Simulation summary

optB88-vdW predicts that BaVNiP2 (I-4m2) (+1.6% biaxial strain in the (110) plane) has a density of states within about 0.2 eV of the Fermi level of 0.436 states/eV per atom, a spin polarisation near the Fermi level of 53.80 % and a largest spin moment on one atom of 0.973 μB.

rev-vdW-DF2 predicts that AlB₄N₄P (R3m) (applied [112̄0]–[11̄00] shear of +3.6%) has a density of states within about 0.2 eV of the Fermi level of 0.028 states/eV per atom.

PBEsol predicts that kotulskite (palladium monotelluride) (-2.25% axial strain in the [0001] direction) has a density of states within about 0.2 eV of the Fermi level of 0.513 states/eV per atom, a mean Fermi velocity of 5.939 10⁵ m/s, an energy relative to the unstrained cell of 4.196 meV/atom and a uniaxial stress, positive in tension of -2.937 GPa.

vdW-DF3-opt2 gives TiMoWC₃ (P6̄) a density of states within about 0.2 eV of the Fermi level of 0.722 states/eV per atom.

r2SCAN+rVV10 predicts that Al₃NiCoRu (P4mm) ((001) biaxial strain, ε = +1%) has a density of states within about 0.2 eV of the Fermi level of 0.358 states/eV per atom, an energy relative to the unstrained cell of 2.674 meV/atom and a mean in-plane stress, positive in tension of 3.539 GPa.

r2SCAN gives WC-type tantalum nitride ((101̄0) biaxial strain, ε = -1.5%) a density of states within about 0.2 eV of the Fermi level of 0.023 states/eV per atom, an energy relative to the unstrained cell of 12.90 meV/atom and a mean in-plane stress, positive in tension of -13.21 GPa.

r2SCAN+SOC gives RhIr₅Si₄ (C2/m) a density of states within about 0.2 eV of the Fermi level of 0.210 states/eV per atom.

MS1 predicts that Ti₃B₂ (P4/mbm) has a density of states within about 0.2 eV of the Fermi level of 1.090 states/eV per atom.